Calculated properties

When HfCuSi2 (space group P4/nmm) is calculated with r²SCAN, the a-axis length is 3.665 angstrom and the c is 8.963 angstrom. Experiment gives it a = 3.732, c = 8.99 Å (AsCuSiZr type, X-ray diffraction).

We ran HSE on tungsten diffusing interstitially in hexagonal La2O3 (path: the lowest for long-range travel within one plane, charge +2) (remark: not checked against measurements) and found that its lowest principal value of the migration dipole tensor, P_saddle − ⟨P_ground⟩ with the ground state averaged over its orientations (positive when it dilates the lattice) is 6.6 eV, its middle eigenvalue of ΔP = P_saddle − ⟨P_ground state⟩, with ⟨ ⟩ the average over orientations (positive for lattice expansion) is 15.8 eV and its largest eigenvalue of ΔP_ij = P_ij(saddle) − ⟨P_ij(ground state)⟩ averaged over orientations (positive for lattice expansion) is 32.5 eV.

When an O atom (bonded to C, and to Si of the surface) of intact adsorbed hexafluoroacetylacetone (enol) on Si0.5Ge0.5(100)-p(2×2) (clean, asymmetric-dimer model) (coverage 0.82 per nm²) is calculated with HSE06 ΔSCF on r2SCAN+rVV10 geometries (remark: its lab check passed, but had no case like this; one random arrangement of the alloy), the O 1s XPS binding energy referred to the vacuum level of the surface before adsorption and calibrated to a single measured peak is 537.25 eV.

When a free-standing (111) slab of polar orthorhombic (Pca21) ZrO2 with 5 cation layers (polar axis c, with 6 H2O taken up on each face per 46 Å² cell) is calculated with r2SCAN+rVV10 (remark: not checked against measurements), the d_avg(OH–cation) for 2-fold coordination at the positive polar surface is 2.18 angstrom, the mean atoms-in-molecules (AIM) charge of OH shared by 2 cations on the positively poled face is -0.71 e, the d_avg(OH–cation) for 3-fold coordination at the positive polar surface is 2.32 angstrom, the mean atoms-in-molecules (AIM) charge of OH shared by 3 cations on the positively poled face is -0.71 e, the mean Bader charge of H2O bound to no cations (at the polarization's positive face) is -0.02 e and the mean bond distance of H2O with 1 neighboring cation at the surface with positive polarization charge is 2.42 angstrom.

When Si on Ti's site next to a vacancy of Ti in α-Ti (space group P63/mmc) (in the lowest form on its migration path) is calculated with GGA-PBEsol, the site-projected magnetic moment at the solute, μ_solute is 0.0 μB and the ΔM_tot (defective minus pristine cell) is 0.0 μB.

When tetragonal MoSi2 (space group I4/mmm, #139) (C11b structure, under a constant hydrostatic pressure of 8 GPa, in shear on (110) along [1-11], other stresses relaxed, stress and strain counted from the hydrostatic state) is calculated with GGA-PBEsol, the shear stress (true) at 1.4% applied shear strain is 2.83 GPa, the shear stress (true) at 3.5% applied shear strain is 7.04 GPa, the shear stress (true) at 7% applied shear strain is 13.7 GPa, the shear stress (true) at 10.5% applied shear strain is 19.7 GPa, the shear stress (true) at 14% applied shear strain is 24.7 GPa and the shear stress (true) at 17.5% applied shear strain is 28.6 GPa.

We ran ωB97M-V//ωB97X-D3(BJ) on gaseous SiMe2(CF3) (name: dimethyl(trifluoromethyl)silicon) and found that its weight of Si-centered 3p orbitals in the vertical-ionization hole orbital is 65 %, its weight of Si-centered 3s orbitals in the vertical-ionization hole orbital is 12 %, its weight of C-centered 2p orbitals in the vertical-ionization hole orbital is 8 %, its weight of H-centered 1s orbitals in the vertical-ionization hole orbital is 8 % and its rms radius of the hole orbital for vertical ionization is 1.7 angstrom.

We ran r2SCAN on HSE06 geometries on cobalt substituting for hafnium in monoclinic HfO2 (space group P21/c, #14) (charge 0, spin 5/2, about C1 symmetry, nucleus: O with 1 Co at 2.06 Å and 3 Hf at 2.12 to 2.22 Å, 2.06 Å from the atom with the most spin) (remark: a lower, rearranged state exists) and found that its quadrupolar coupling constant χ of oxygen-17 is -1.86 MHz and its net spin within the atom's Voronoi cell is 0.098 electrons.

We ran HSE on zinc substituting for niobium in rhombohedral LiNbO3 (space group R3c, #161) (remark: a charge may not be stable; the carriers may be the host's own; the host's gap is unsure) and found that its (3+/2+) charge transition level above the VBM is 0.29 eV and its (3+/2+) charge transition level below the CBM is 4.94 eV.

We ran r²SCAN on an H atom (of a hydroxyl; nearest O at 1.025 and 1.54 Å; its O has In at 2.08 Å (which has 4 O), In at 2.14 Å (6 O)) at an O vacancy holding two H (charge +2; as one H on metal and a hydroxyl; the missing O was bonded to 3 In and 1 Ga; nearest metals In at 2.1 Å, Ga at 2.1 Å, In at 2.4 Å, In at 2.6 Å and In at 3.3 Å) in amorphous In-Ga-O with In:Ga = 2:1 (remark: such values missed their lab check, which had only other elements; a learned potential made the glass) and found that its electric quadrupole coupling constant C_Q of the ²H nucleus is 0.142 MHz and its EFG tensor asymmetry is 0.16.

When hydrogen interstitial close to the amorphous HfO2/amorphous Al2O3 interface (2.3 Å into the amorphous HfO2 from interface 2, bonded to 1 O at charge +1, bonded to 2 Hf at charge -1) is calculated with HSE (remark: one site in one model; a metastable level; the H stays a proton, with its electrons on the stack's own atoms; this method missed its lab check; includes rebonding), the vertical charge transition level above the VBM of amorphous HfO2 (charge 0 → +1) is 3.51 eV, the relaxation energy after the vertical transition from charge 0 to +1 is 1.56 eV and the mass-weighted displacement ΔQ between charge states +1 and 0 is 9.7 amu^½ Å.

When a surface O atom (bonded to 3 Ru, and to Ta of the adsorbate; 0.1 Å above the adsorbate-free surface's top heavy atom) beside intact adsorbed TaF5 on Ru(0001) surface with a 1/4 ML p(2×2) oxygen adlayer in hcp hollow sites (coverage 0.99 per nm²) is calculated with r2SCAN+rVV10, the minimum O–Ru bond length is 2.09 angstrom, the length of the longest oxygen–ruthenium bond is 2.13 angstrom and the oxygen–tantalum bond distance to the adsorbate is 2.09 angstrom.